First-principles data

At the rVV10 level, Ca3Tl3SeS2Cl3 [Cm, no. 8] (-1% strain applied along the [100] axis) shows a strain energy of 0.364 meV/atom and a uniaxial tensile stress (negative in compression) of -0.406 GPa. At the r2SCAN level, In5NP2As2 [R3m] (-0.8% biaxial strain in the (0001) plane) shows a strain energy of 1.357 meV/atom and an average in-plane stress (tensile positive) of -1.114 GPa. At the PBEsol level, ScBiO3 [Cc, no. 9] ((001) plane strained biaxially by -1.5%) shows a strain energy of 3.021 meV/atom and an average in-plane stress (tensile positive) of -2.455 GPa. At the r2SCAN level, RbTlCuAuI4 [C2] (-1% uniaxial strain along [100]) shows a strain energy of 0.267 meV/atom and a uniaxial tensile stress (negative in compression) of -0.211 GPa. According to PET-OMat-S (machine-learned potential), BeZnTe2 [P3m1, no. 156] (-2.25% biaxial (0001) strain at constant perpendicular cell length) has a strain energy of 10.27 meV/atom and an average in-plane stress (tensile positive) of -2.938 GPa. According to MEAM (force field), Rh [P6_3/mmc, no. 194] (+2% biaxial (0001) strain at constant perpendicular cell length) has a strain energy of 21.41 meV/atom and an average in-plane stress (tensile positive) of 11.81 GPa. At the r2SCAN-L level, rock-salt ZrN ((111) plane strained biaxially by -1.6%) (remark: doubtful) shows a strain energy of 8.268 meV/atom. According to PBEsol, SiGe3O8 [P-4, no. 81] (+2.4% biaxial (001) strain at constant perpendicular cell length) has a strain energy of 2.965 meV/atom and an average in-plane stress (tensile positive) of 1.228 GPa. According to r2SCAN, TlScF6 [R-3] (+1.2% uniaxial strain along [0001]) has a strain energy of 0.217 meV/atom and a uniaxial tensile stress (negative in compression) of 0.419 GPa. According to PET-MAD-S 1.6+D3(BJ) (machine-learned potential), MgHg6Te7 [R3m, no. 160] (-0.8% strain applied along the [0001] axis) has a strain energy of 0.199 meV/atom and a uniaxial tensile stress (negative in compression) of -0.281 GPa. At the PET-OMat-S (machine-learned potential) level, Ba4PI4Br [C2/m, no. 12] ((100) plane strained biaxially by -1.6%) shows a strain energy of 2.693 meV/atom and an average in-plane stress (tensile positive) of -0.588 GPa. At the non-SCC DFTB (tight binding) level, beta-cristobalite SiO2 [I-42d, no. 122] ((001) plane strained biaxially by +0.8%) shows a strain energy of 0.221 meV/atom and an average in-plane stress (tensile positive) of 0.314 GPa. According to LDA, Mg2Cd4S3Se3 [P3m1, no. 156] ((0001) plane strained biaxially by -1%) has a strain energy of 1.519 meV/atom and an average in-plane stress (tensile positive) of -0.951 GPa. At the r2SCAN level, chalcopyrite CdSnAs2 ((110) plane strained biaxially by +1.6%) shows a strain energy of 4.604 meV/atom and an average in-plane stress (tensile positive) of 1.599 GPa. According to MS0, SnGeSSe [R3m, no. 160] ((0001) plane strained biaxially by +1.5%) has a strain energy of 3.391 meV/atom and an average in-plane stress (tensile positive) of 1.349 GPa. According to rigid-ion Morse (force field), Mg6GeO8 [Fm-3m, no. 225] ((001) plane strained biaxially by -4.5%) has a strain energy of 40.58 meV/atom and an average in-plane stress (tensile positive) of -15.71 GPa.